* Zr2NbV2Re (space group C2/m), +3% biaxial strain in the (010) plane, other dimensions held: DFT-PBEsol mean nearest-neighbour (NN) spacing 2.809 Å, minimum first-shell coordination distance d_min of Re 2.658 Å, maximum first-shell bond length around rhenium 2.706 Å
* GaBNSb (space group R3m): rVV10 mass density 5.666 g/cc, mean nearest-neighbour (NN) spacing 1.871 Å, lattice parameter a 3.531 Å, length of lattice vector c 17.61 Å, avg. 1NN shell distance (B site) 1.541 Å
* Ni4AgCuSn2 (space group P4/mmm): SevenNet-l3i5 (machine-learned potential) (remark: doubtful: it relaxed to a cell whose proportions differ from the given one's by over 8%) G_VRH 34.65 GPa, Young's modulus E in the Hill approximation 95.99 GPa, second-order elastic constant C11 189.1 GPa, second-order elastic constant C12 96.08 GPa, second-order elastic constant C13 131.5 GPa, second-order elastic constant C33 156.1 GPa
* InGa2AlP4 (space group Amm2), -1% biaxial strain in the (100) plane: DFT-PBEsol V/N 21.2 Å³/atom